Simulation summary

An N atom (in C2H6N; bonded to 2 C, and to Si of the surface) of reacted Hf(NMe2)4 (split into C6H17HfN3 (on N and Si), H (on N) and C2H6N (on Si)) on bare β-Si3N4(10-10) (coverage 0.76 per nm²) was studied in r2SCAN ΔSCF on r2SCAN+rVV10 geometries (remark: its lab check passed, but had no case like this; other products may be lower), where its N 1s core ionization energy (relative to the vacuum level of the surface with no adsorbate, calibrated using one experimental peak) equals 404.66 eV, its N 1s relative binding energy (substrate line set to zero) equals 1.15 eV, its N 1s initial-state shift vs. the substrate line equals 0.72 eV and its relaxation contribution to the N 1s chemical shift with respect to the substrate peak equals 0.43 eV.